When Lu3Mn3Ga2Si (#189) is calculated with r2SCAN meta-GGA, the field gradient Vzz (Si) is -1.34 ×10²¹ V/m² and the field gradient's asymmetry (Si) is 0.18.

We ran r2SCAN meta-GGA on Sc5TaIr6 (#71) and found that its volume is 16.6 Å³/atom.

We ran r2SCAN meta-GGA on YCu3Si2 (C2/m) and found that its interband ε2 (3 eV) is 13 and its interband ε2 (5 eV) is 8.8.

We ran r²SCAN+U on K2ZnMnF6 (#225) and found that its nearest neighbours (Zn–F) is 2.02 Å, its nearest neighbours (Mn–F) is 2.10 Å and its nearest neighbours (K–F) is 2.91 Å.